Calculated properties

When intermetallic WRu3 (Pm-3m) (in the unit cell of NbRu3) is calculated with MACE-MPA-0 (machine-learned potential), the bulk modulus is 274 GPa.